Within r²SCAN+rVV10, a rearranged form of bare β-Ga2O3(010), after replacing 10.2 O per nm² by S (1.37 nm^2 surface supercell) (remark: a rebuilt layer, which a real surface needn't reach; from a provisional projection) is found to have an average ICOHP of the S-Ga bonds for added S coordinated to 3 Ga of -4.76 eV and an average covalent bond order ICOBI between S and Ga for newly added S bonded to 3 Ga of 0.70.